Calculated properties

Crystal & Space group & System & Theory & Remark & Result \\
\hline
RuCoCu2Al5 & Imm2 & (010) surface, 18.5 Å film & PBEsol+DMFT & - & largest lasting moment of a d shell in the paramagnet 0.558 μB; largest instantaneous moment of a d shell 1.573 μB; mass enhancement of the quasiparticles 1.378 \\
W3Nb4 & R-3m, no. 166 & - & PBEsol+DMFT & - & largest lasting moment of a d shell in the paramagnet 0.085 μB; largest instantaneous moment of a d shell 1.716 μB; mass enhancement of the quasiparticles 1.062 \\
BaAg2VS4 & I222 & (010) surface, 10.5 Å film & PBEsol+DMFT & - & largest lasting moment of a d shell in the paramagnet 1.994 μB; largest instantaneous moment of a d shell 2.357 μB \\
In2Ge2O7 & Fd-3m, no. 227 & point defect Co_In, substituted fraction x = 1/8 & PBEsol+DMFT & - & largest lasting moment of a d shell in the paramagnet 3.825 μB; largest instantaneous moment of a d shell 3.846 μB \\
Ni3Pt2Co & P3m1, no. 156 & - & PBEsol+DMFT & - & largest lasting moment of a d shell in the paramagnet 1.436 μB; largest instantaneous moment of a d shell 1.845 μB; mass enhancement of the quasiparticles 2.894 \\
α-GeS & - & point defect Ru_Ge, substituted fraction x = 1/16 & PBEsol+DMFT & - & largest lasting moment of a d shell in the paramagnet 0.017 μB; largest instantaneous moment of a d shell 1.297 μB \\
AlMoO4 & Cmmm, no. 65 & - & PBEsol+DMFT & - & largest lasting moment of a d shell in the paramagnet 0.177 μB; largest instantaneous moment of a d shell 1.585 μB; mass enhancement of the quasiparticles 1.164 \\
FeCrLa2B8 & Amm2, no. 38 & - & PBEsol+DMFT & - & largest lasting moment of a d shell in the paramagnet 1.430 μB; largest instantaneous moment of a d shell 2.316 μB \\
FeLiSi2O6 & C2/c, no. 15 & (001) surface, 9.9 Å slab & PBEsol+DMFT & not the ground state & largest lasting moment of a d shell in the paramagnet 4.745 μB; largest instantaneous moment of a d shell 4.768 μB \\
Ir2MnHf & Pmmm, no. 47 & neutral point defect Hf_Ir (site 2 of 2), supercell size: 32 atoms & PBEsol+DMFT & - & largest lasting moment of a d shell in the paramagnet 3.570 μB; largest instantaneous moment of a d shell 3.729 μB \\
InMn7N2 & P4/mmm, no. 123 & neutral point defect V_Mn (site 3 of 4), supercell size: 40 atoms & PBEsol+DMFT & - & largest lasting moment of a d shell in the paramagnet 3.855 μB; largest instantaneous moment of a d shell 3.952 μB \\
BeP2 & C2/c, no. 15 & point defect Rh_P (site 1 of 5), substituted fraction x = 1/16 & PBEsol+DMFT & - & largest lasting moment of a d shell in the paramagnet 0.000 μB; largest instantaneous moment of a d shell 0.990 μB \\
ReSTe & I-4m2 & Ru substituting for Re, 1 in 8 & PBEsol+DMFT & - & largest lasting moment of a d shell in the paramagnet 0.155 μB; largest instantaneous moment of a d shell 1.445 μB \\
MnTe2S6 & C2/m & neutral Mn-on-Te antisite, 27-atom cell & PBEsol+DMFT & - & largest lasting moment of a d shell in the paramagnet 3.267 μB; largest instantaneous moment of a d shell 3.488 μB \\
GaInTi6O2 & Amm2, no. 38 & - & PBEsol+DMFT & - & largest lasting moment of a d shell in the paramagnet 0.255 μB; largest instantaneous moment of a d shell 1.653 μB; mass enhancement of the quasiparticles 1.276 \\
cubic perovskite FeSrO3 & - & - & PBEsol+DMFT & - & largest lasting moment of a d shell in the paramagnet 3.705 μB; largest instantaneous moment of a d shell 3.871 μB \\
RhKSe2 & C2/m, no. 12 & - & PBEsol+DMFT & - & largest lasting moment of a d shell in the paramagnet 0.033 μB; largest instantaneous moment of a d shell 1.165 μB \\
Rh7Cr & Fm-3m, no. 225 & neutral point defect V_Rh (next to 2 Cr and 10 Rh), supercell size: 32 atoms & PBEsol+DMFT & doubtful: differences from other cells or methods may come from unequal k-meshes, smearings or other settings & largest lasting moment of a d shell in the paramagnet 2.417 μB; largest instantaneous moment of a d shell 3.064 μB \\
RhCuSe4 & P2/m & - & PBEsol+DMFT & - & largest lasting moment of a d shell in the paramagnet 0.029 μB; largest instantaneous moment of a d shell 1.197 μB; mass enhancement of the quasiparticles 1.025 \\
Cu5Co2 & C2/m, no. 12 & (100) surface, 4.1 Å slab & PBEsol+DMFT & - & largest lasting moment of a d shell in the paramagnet 1.263 μB; largest instantaneous moment of a d shell 1.722 μB; mass enhancement of the quasiparticles 3.680 \\
Sn6Mn6Lu & P6/mmm, no. 191 & point defect Pb_Sn (site 2 of 3), substituted fraction x = 1/18 & PBEsol+DMFT & - & largest lasting moment of a d shell in the paramagnet 3.196 μB; largest instantaneous moment of a d shell 3.432 μB \\
Zn2CoHf6 & P-62m, no. 189 & point defect Nb_Hf (13-fold site), 8.33% Nb-doped & PBEsol+DMFT & - & largest lasting moment of a d shell in the paramagnet 0.248 μB; largest instantaneous moment of a d shell 1.816 μB \\
Al6Cu2Ni3Co & P4mm, no. 99 & point defect Au_Ni (site 2 of 3), 8.33% Au-doped & PBEsol+DMFT & - & largest lasting moment of a d shell in the paramagnet 0.296 μB; largest instantaneous moment of a d shell 1.339 μB \\
Ti2SiN & P63/mmc & Sn substituting for Si, 1 in 8 & PBEsol+DMFT & - & largest lasting moment of a d shell in the paramagnet 0.098 μB; largest instantaneous moment of a d shell 1.569 μB \\